Within r²SCAN+rVV10, monoclinic P21/c ZrO2 with 12.5% cation-site Tb doping and 3.12% of O sites vacant for charge compensation (zero external stress, random alloy modelled by one Zr28Tb4O62 SQS) is found to have a mean Born dynamical charge of Tb of 3.99 e, a mean Born dynamical charge of Zr of 5.24 e and a mean Born dynamical charge of O of -2.62 e.